DFT results

rhombohedral Sb (R-3m), In substituting for Sb, 1 in 32
functional: DFT-PBE
remark: doubtful
substitutional energy: 0.2 eV

Ag$_6$ZnSi (Pmm2), Li-on-Zn substitution, 1/4 substitution
functional: DFT-PBE
substitutional energy: -0.8 eV

Zr2InC MAX phase (P63/mmc), B substituting for C, 1 in 8
functional: LAK
remark: doubtful: it includes the strain energy of another functional's geometry
substitutional energy: 1.1 eV

LiNiGa2 (Fm-3m), Ru substituting for Ni, 1 in 8
functional: DFT-PBEsol
substitutional energy: 0.2 eV

cuprostibite (dicopper antimonide), Pb-on-Sb substitution, 1/8 substitution
functional: DFT-PBEsol
substitutional energy: 0.5 eV

WSe2, V substituting for W in a sheet, 1 in 12
functional: DFT (LDA)
substitutional energy: -0.2 eV

ordered Hf$_{0.25}$Zr$_{0.5}$Ti$_{0.25}$O$_2$ (I$\bar{4}$2m), vanadium-on-Ti substitution, 1/4 substitution
functional: DFT-PBE
substitutional energy: 2.4 eV

Pb2ZrTiO6 (P4mm), Cu substituting for Pb (site 2 of 2), 1 in 6
functional: DFT-PBEsol
substitutional energy: 2.3 eV

GaAlCO (P3m1), Zn-on-Al substitution, 1/9 substitution
functional: DFT-PBEsol
substitutional energy: 0.5 eV

Ac$_3$In (P6$_3$/mmc), Ba-on-Ac substitution, 1/18 substitution
functional: PET-OMat-S (machine-learned potential)
substitutional energy: 0.2 eV

ordered Sn$_{0.2}$Si$_{0.8}$C (R3m), Bi-on-Si substitution (site 3 of 4), 1/16 substitution
functional: PET-OMat-S (machine-learned potential)
substitutional energy: 4.5 eV

Ga4Te3Se (P-3m1), Bi substituting for Te (site 3 of 3), 1 in 18
functional: r2SCAN+D3(BJ)
substitutional energy: 1.5 eV